amorphous InGaZnO_x (In/Ga/Zn molar ratio 1/1/4), O atom (bonded to 2 In and 2 Zn at 2.00 to 2.20 Å), defect-free, melt-quenched sample 6; r²SCAN (remark: such values missed their lab check; a learned potential made the glass); nuclear quadrupole coupling constant C_Q of ¹⁷O 2.37 MHz; electric field gradient asymmetry parameter 0.56
In<sub>2</sub>O<sub>3</sub> in the amorphous state, O atom (of a hydroxyl; neighbours In at 2.11 Å (which has 6 O), In at 2.24 Å (6 O), In at 2.40 Å (5 O); H at 1.022 Å; 1.02 Å from the defect) at interstitial H (charge -1; as a hydroxyl; nearest metals In at 2.4 Å, In at 2.5 Å, In at 2.7 Å, In at 2.9 Å and In at 2.9 Å); LAK on r2SCAN geometries (remark: such values missed their lab check; a learned potential made the glass; it may ionize in a larger cell; metals trap two of the electrons, and in HSE06 such forms are almost never as stable as charge +1; includes a lasting rearrangement of the glass); nuclear quadrupole coupling constant C_Q of ¹⁷O -4.59 MHz; electric field gradient asymmetry parameter 0.67
amorphous In-Zn-O with In:Zn = 1:5, O atom (bonded to 1 In and 3 Zn; 2.58 Å from the defect) at an O vacancy holding one H (charge -1; as H on metal; the missing O was bonded to 2 In and 1 Zn; nearest metals In at 1.7 Å, Zn at 1.8 Å, In at 2.6 Å, Zn at 2.8 Å and In at 3.0 Å); HSE06 on r2SCAN geometries (remark: such values missed their lab check; a learned potential made the glass; it may ionize in a larger cell; metals trap two of the electrons, and in HSE06 such forms are almost never as stable as charge +1; the sign means little, as η is near 1); nuclear quadrupole coupling constant C_Q of ¹⁷O -3.29 MHz
amorphous Ga-Zn oxide (Ga:Zn = 5:1), O atom (bonded to 2 Ga; to 3 Ga without the defect; 3.92 Å from the defect) at an O vacancy holding one H (charge -1; as H on metal; the missing O was bonded to 2 Ga and 2 Zn; nearest metals Zn at 1.6 Å, Ga at 1.8 Å, Ga at 2.1 Å, Zn at 2.2 Å and Ga at 3.2 Å); LAK on r2SCAN geometries (remark: such values missed their lab check; a learned potential made the glass; metals trap two of the electrons; the sign means little, as η is near 1); nuclear quadrupole coupling constant C_Q of ¹⁷O -5.16 MHz
amorphous In-Zn-O with In:Zn = 1:2, O atom (bonded to 4 Zn; 2.81 Å from the defect) at an O vacancy (charge +2; the missing O was bonded to 2 In and 2 Zn; nearest metals Zn at 2.3 Å, Zn at 2.3 Å, In at 2.7 Å, In at 3.0 Å and Zn at 3.0 Å); HSE06 on r2SCAN geometries (remark: such values missed their lab check; a learned potential made the glass); nuclear quadrupole coupling constant C_Q of ¹⁷O 3.09 MHz
amorphous In-Ga oxide (In:Ga = 3:1), O atom (neighbours Ga at 1.86 Å (which has 5 O), In at 2.19 Å (6 O), In at 2.23 Å (4 O), In at 2.24 Å (6 O); 3.26 Å from the defect) at an O vacancy holding one H (charge -1; as H on metal; the missing O was bonded to 4 In; nearest metals In at 2.0 Å, In at 2.3 Å, In at 2.3 Å, In at 2.3 Å and In at 3.6 Å); r²SCAN (remark: such values missed their lab check; a learned potential made the glass; it may ionize in a larger cell; metals trap two of the electrons, and in HSE06 such forms are almost never as stable as charge +1; the sign means little, as η is near 1); nuclear quadrupole coupling constant C_Q of ¹⁷O -2.58 MHz; electric field gradient asymmetry parameter 0.95
amorphous InGaZnO_x (In/Ga/Zn molar ratio 2/3/1), O atom (bonded to 1 In and 2 Ga; 2.97 Å from the defect) at an O vacancy holding two H (charge +2; as one H on metal and a hydroxyl; the missing O was bonded to 1 In and 2 Ga; nearest metals Ga at 1.8 Å, In at 2.2 Å, Ga at 2.5 Å, Ga at 3.4 Å and Ga at 3.8 Å); HSE06 on r2SCAN geometries (remark: such values missed their lab check; a learned potential made the glass); nuclear quadrupole coupling constant C_Q of ¹⁷O 4.47 MHz
amorphous InGaZnO_x (In/Ga/Zn molar ratio 1/4/1), O atom (bonded to 3 In and 1 Ga; 3.11 Å from the defect) at interstitial H (charge -1; as H on metal; nearest metals In at 1.7 Å, Ga at 2.6 Å, In at 2.7 Å, Ga at 2.8 Å and Zn at 2.8 Å); r²SCAN (remark: such values missed their lab check; a learned potential made the glass; usually not the lowest form at this charge); nuclear quadrupole coupling constant C_Q of ¹⁷O -2.79 MHz; electric field gradient asymmetry parameter 0.35